Calculated properties

PBEsol predicts that a (010) slab of thallium copper zirconium sulfide Tl2Cu2ZrS4 (C2/m, no. 12) (film thickness 3.7 Å) has a surface energy per unit area of 0.39 J/m². HSE06 predicts that Pb4Se2SnTe3 (010) (Imm2, no. 44) (film thickness 9.5 Å) has a surface energy per unit area of 0.18 J/m². LAK gives Ag2BrCl (010) (Fmm2, no. 42) (film thickness 11.8 Å) (remark: doubtful: it includes the strain energy of another functional's geometry) a surface energy per unit area of 0.13 J/m². MS0 predicts that a (100) slab of scandium indium aluminum nitride ScIn2AlN4 (I-4, no. 82) (film thickness 9.6 Å) (remark: doubtful: it includes the strain energy of another functional's geometry) has a surface energy per unit area of 2.89 J/m².